DFT results

Hf1 N4 Ti3 (No. 221) | HSE06 hybrid DFT (remark: doubtful: it includes the strain energy of another functional's geometry) | E_form: -1.78 eV per atom
Al1 Au1 Nb1 (No. 194) | WC | E_form: -0.32 eV per atom
KRbBi2S4 (C2) | r2SCAN meta-GGA | E_form: -0.90 eV per atom
Ca2 Si1 Te4 (No. 121) | r2SCAN meta-GGA | E_form: -0.95 eV per atom
Nb6 Ru1 Sn1 (No. 200) | HSE06 hybrid DFT | E_form: -0.25 eV per atom
Cu3 In1 Mg4 (No. 123) | r²SCAN+D3(BJ) | E_form: -0.05 eV per atom
Ca4 Cl1 I1 N2 (No. 166) | DFT-LDA | E_form: -1.74 eV per atom
Cd2 Hg1 Mg1 Te4 (No. 25) | MS-B86bl | E_form: -0.51 eV per atom
MgPb2S3 (Immm) | r2SCAN meta-GGA | E_form: -0.96 eV per atom
Ge1 Si3 (No. 122) | r2SCAN meta-GGA | E_form: 0.01 eV per atom
Zr2MoRh (P4/mmm) | r2SCAN meta-GGA | E_form: -0.47 eV per atom
As5 B1 Ga4 (No. 160) | MACE-MPA-0 (machine-learned potential) | E_form: -0.15 eV per atom
Al1 Ga1 Ti2 (No. 225) | r2SCAN meta-GGA | E_form: -0.32 eV per atom
La2RhC (Immm) | HSE06 hybrid DFT (remark: doubtful: it includes the strain energy of another functional's geometry) | E_form: -0.42 eV per atom
Zr8LiPdAg2 (I4/mmm) | SCAN (remark: doubtful: it includes the strain energy of another functional's geometry) | E_form: -0.20 eV per atom
Br4 K2 Pb1 (No. 12) | r2SCAN meta-GGA | E_form: -1.69 eV per atom
Ag3 Cu1 Pd2 Sn2 (No. 38) | rev-vdW-DF2 (remark: doubtful: it includes the strain energy of another functional's geometry) | E_form: -0.16 eV per atom
Hf2 Nb2 Si4 Ta1 Ti1 (No. 10) | DFT (PBEsol) | E_form: -0.82 eV per atom
AgCuCdSiTe4 (I-4) | DFT-LDA | E_form: -0.11 eV per atom
B2 Ta1 (No. 59) | MACE-MPA-0 (machine-learned potential) | E_form: -0.37 eV per atom [experimental value: B2 Ta1 (hexagonal, P6/mmm): formation enthalpy = -209.2 kJ/mol (298 K)]
Ba1 Cu1 Ge2 Pt1 (No. 119) | optPBE-vdW | E_form: -0.54 eV per atom
Co1 P1 Ta4 (No. 97) | DFT (PBEsol) | E_form: -0.62 eV per atom
Al2 In2 N1 P3 (No. 25) | rev-vdW-DF2 (remark: doubtful: it includes the strain energy of another functional's geometry) | E_form: -0.36 eV per atom
Se1 Ti1 (No. 62) | BEEF-vdW | E_form: -1.06 eV per atom [experimental value: Se1 Ti1 (phase not stated): formation enthalpy = -222 kJ/mol (298.15 K, provisional value, uncertainty 42 kJ/mol, phase homogeneity range uncertain, calorimetry)]
Ba1 N2 Zr1 (No. 122) | r²SCAN+rVV10 (remark: doubtful: it includes the strain energy of another functional's geometry) | E_form: -1.55 eV per atom
C6 Mo1 Ta2 V3 (No. 99) | r²SCAN+SOC | E_form: -0.50 eV per atom
HfSnS4 (Pnc2) | HSE06 hybrid DFT | E_form: -0.90 eV per atom
C2 Hf3 S2 Zr1 (No. 156) | LAK (remark: doubtful: it includes the strain energy of another functional's geometry) | E_form: -1.45 eV per atom
Cu1 Hf1 Ni3 Zn1 (No. 160) | r2SCAN meta-GGA | E_form: -0.33 eV per atom
Cu1 Ga1 Mn1 (No. 194) | DFT (PBEsol) | E_form: -0.07 eV per atom
Be1 Mg3 S3 Se1 (No. 8) | r²SCAN+D3(BJ) (remark: doubtful: it includes the strain energy of another functional's geometry) | E_form: -1.46 eV per atom
Hf2Zn3Ga (Pmm2) | optB88-vdW (remark: doubtful: it includes the strain energy of another functional's geometry) | E_form: -0.29 eV per atom